Computed values

HSE06 hybrid DFT run on Mg6TiO8 (Fm-3m), neutral H interstitial, 30-atom cell, from the pure elements (remark: doubtful: it includes the strain energy of another functional's geometry) finished: ΔEf = 1.57 eV
DFT (PBEsol) run on Nb3WC4 (R-3m) finished: average DOS within approximately ±0.2 eV of the Fermi level = 0.362 states/eV per atom
PET-MAD-S 1.6 (machine-learned potential) run on BiSbSi3S9 (P6_3) (remark: doubtful: the cell and its end members may not have kept one structure) finished: mixing enthalpy with respect to P63/m Bi2Si3S9 and P63/m Sb2Si3S9 = 1.144 meV atom⁻¹
PBEsol+SOC run on Rh5Co7 (P3m1), Ir substituting for Co (site 1 of 7), 14.3% Ir finished: average DOS within approximately ±0.4 eV of the Fermi level = 1.250 states/eV per atom, net μ_spin per cell = 11.54 μB, highest spin magnetic moment among all atomic sites = 1.818 μB, maximum absolute site-resolved orbital moment m_orb = 0.102 μB
vdW-DF2 run on SnNi (P6_3/mmc) finished: average DOS within approximately ±0.2 eV of the Fermi level = 0.528 states/eV per atom, mean magnitude of the group velocity on the Fermi surface = 6.955 10⁵ m/s
TM run on delafossite copper aluminum dioxide (R-3m), Bi on the Cu site, 1 in 13 (remark: doubtful: it includes the strain energy of another functional's geometry) finished: substitution energy = 1.33 eV
HSE06 hybrid DFT run on La2Pd2In (P4/mbm), neutral Pd-on-In antisite, 30-atom cell, from the pure elements (remark: doubtful: it includes the strain energy of another functional's geometry) finished: ΔEf = 0.24 eV
DFT (PBEsol) run on Nb3WMo2 (Cmmm) finished: θD from the mean sound velocity = 367.8 K
r2SCAN-L run on La2Ir4RhGe3 (C222), Pt substituting for Ir (site 1 of 3), 1 in 12 (remark: doubtful: it includes the strain energy of another functional's geometry) finished: substitution energy = -0.06 eV
DFT (PBEsol) run on Nb3HfCN2 (C2), Mo on the Nb site (site 3 of 3), 1 in 15 finished: substitution energy = 0.94 eV
HSEsol run on Sn2GaPd9 (I4mm) finished: average DOS within approximately ±0.4 eV of the Fermi level = 0.285 states/eV per atom
r2SCAN+D3(BJ) run on InBi3SSeTe4 (Cm) finished: crystallographic density Dx = 7.174 g/cm^3, mean nearest-neighbor separation = 2.903 Å, lattice parameter a = 20.21 Å, unit-cell parameter b = 4.260 Å, unit cell dimension c = 7.392 Å, cell angle beta (conventional cell) = 97.40 °
DFT (PBEsol) run on PbB2Se4 (1 0 0) (I422), 3.7 Å film finished: theoretical energy band gap = 0.80 eV
DFT (PBEsol) run on Al4GaP3As2 (Cm), (010) surface, 3.9 Å film finished: theoretical smallest direct gap = 2.020 eV
HISS run on In2Cu3Pd4 (C2/m) finished: average DOS within approximately ±0.2 eV of the Fermi level = 0.252 states/eV per atom
r2SCAN meta-GGA run on HgZnCd4S4Se2 (Cm) finished: mixing enthalpy with respect to Cmc21 Cd2HgS2Se and Cmc21 Cd2ZnS2Se = 4.364 meV atom⁻¹
vdW-DF2 run on InZnCa (10-10) (P-62m), 6.3 Å film (remark: doubtful) finished: average DOS within approximately ±0.2 eV of the Fermi level = 0.892 states/eV per atom
HSE06 hybrid DFT run on GdNiAl (P-62m), (10-10) surface, 11.8 Å film finished: theoretical energy band gap = 0.00 eV
HSE06 hybrid DFT run on Zn5MgSe4Te2 (10-10) (P31m), 12.4 Å film finished: theoretical smallest direct gap = 2.837 eV
r2SCAN+D4 run on Te2Se (P6_3mc), isolated sheet, 1 layer finished: energy of cleavage = 0.30 J/m^2
r2SCAN+rVV10+SOC run on CdPb4S5 (1 1 0) (I4), 6.5 Å film finished: CBM depth below vacuum = 3.23 eV
r2SCAN+D3(BJ) run on Mo3VS5Se3 (Pm), neutral V-on-Se antisite (site 2 of 3), 24-atom cell, from the pure elements (remark: doubtful) finished: ΔEf = 2.39 eV
HSE06 hybrid DFT run on Al2Ru5Ta2Ti (1 0 1) (P4/mmm), 12.1 Å film finished: theoretical energy band gap = 0.00 eV
DFT-LDA run on Rh7Nb3 (1 0 0) (C2/m), 6.9 Å film finished: average DOS within approximately ±0.2 eV of the Fermi level = 0.796 states/eV per atom